DFT results

TaRhTe4 (Pmn2_1, #31), sheet, 2-layer stack; r2SCAN+D3(BJ) (remark: doubtful); DOS within ~0.2 eV of EF: 0.121 states/eV per atom
NiSi (Pmmn, #59); PBE; DOS within ~0.2 eV of EF: 0.274 states/eV per atom; average Fermi velocity: 5.780 10⁵ m/s
ThPd (Pnma, #62), (001) surface plane, thickness t = 5.8 Å; r2SCAN; DOS within ~0.2 eV of EF: 1.383 states/eV per atom
Zr2Fe (I4/mcm), (101) surface, 6.3 Å film; LDA; DOS within ~0.2 eV of EF: 1.367 states/eV per atom
rock-salt TiN, (001) surface plane, thickness t = 16.8 Å; RPBE; DOS within ~0.2 eV of EF: 0.415 states/eV per atom
ZrTiSi4 (F222, #22), (110) surface plane, thickness t = 4.2 Å; PBE (remark: doubtful); DOS within ~0.2 eV of EF: 0.413 states/eV per atom
Mn3Zn2Al (P4/mmm), (110) surface, 7.8 Å film; AM05; DOS within ~0.2 eV of EF: 0.926 states/eV per atom; near-EF spin polarization: -36.64 %; maximum spin magnetic moment on a single atom: 3.703 Bohr magnetons
MoGeSi (Pnma, #62), (100) surface plane, thickness t = 12.4 Å; PBEsol; DOS within ~0.2 eV of EF: 0.431 states/eV per atom
YNi2B2C (I4/mmm, #139), (100) surface plane, thickness t = 5.3 Å; PBE+rVV10L; DOS within ~0.2 eV of EF: 0.542 states/eV per atom
HfTiRuCu (P4mm, #99), (110) surface plane, thickness t = 6.6 Å; PBE; DOS within ~0.2 eV of EF: 0.892 states/eV per atom
FeCo2 (P-3m1), (0001) surface, 12.3 Å film; LDA; DOS within ~0.2 eV of EF: 1.315 states/eV per atom; near-EF spin polarization: -68.88 %; maximum spin magnetic moment on a single atom: 2.417 Bohr magnetons
cubic PtBi2, (001) surface plane, thickness t = 10.1 Å; PBE; DOS within ~0.2 eV of EF: 0.418 states/eV per atom
CuO (P4_2/mmc, #131), (101) surface plane, thickness t = 5.0 Å; PBE; DOS within ~0.2 eV of EF: 0.611 states/eV per atom
Ta3Nb2C5 (Immm, #71), (010) surface plane, thickness t = 4.4 Å; PBEsol; DOS within ~0.2 eV of EF: 0.328 states/eV per atom
1T-CrTe2 (P-3m1), sheet, 4 layers; rev-vdW-DF2; DOS within ~0.2 eV of EF: 0.555 states/eV per atom; near-EF spin polarization: 50.87 %; maximum spin magnetic moment on a single atom: 2.692 Bohr magnetons
CsCl-type PtAl, (110) surface plane, thickness t = 13.0 Å; LDA; DOS within ~0.2 eV of EF: 0.347 states/eV per atom
rock-salt InN, (001) surface plane, thickness t = 9.3 Å; PBEsol; DOS within ~0.2 eV of EF: 0.067 states/eV per atom
nickeline (NiAs) (P63/mmc), (11-20) surface, 11.0 Å film; PBE; DOS within ~0.2 eV of EF: 0.631 states/eV per atom
IrAl3 (C2/m, #12); LDA; DOS within ~0.2 eV of EF: 0.304 states/eV per atom; average Fermi velocity: 6.007 10⁵ m/s
RuPd2NiGe2 (P-4m2, #115), (001) surface plane, thickness t = 19.2 Å; PBEsol; DOS within ~0.2 eV of EF: 0.853 states/eV per atom
δ-WN (P-6m2, #187), (11-20) surface plane, thickness t = 5.7 Å; PBEsol; DOS within ~0.2 eV of EF: 0.332 states/eV per atom
TiNb3C2N2 (P-6m2, #187), (11-20) surface plane, thickness t = 7.6 Å; r2SCAN; DOS within ~0.2 eV of EF: 0.576 states/eV per atom
TiAl2 (Cmcm, #63); PBEsol; DOS within ~0.2 eV of EF: 0.713 states/eV per atom
IrRhPd2 (C2/m), (010) surface, 8.1 Å film; PBEsol; DOS within ~0.2 eV of EF: 1.615 states/eV per atom